Computed values

the (11-20) trigonal barium disilicide surface (film thickness 12.2 Å) was studied in PBE, where its density of electronic states g(E) within roughly 0.2 eV on either side of the Fermi level equals 0.310 states/eV per atom.

Within PET-MAD-S 1.6 (machine-learned potential), the (11-20) ordered In0.5Al0.5P0.5As0.5 surface in #156 (film thickness 6.2 Å) is found to have a specific surface energy of 0.70 J/m².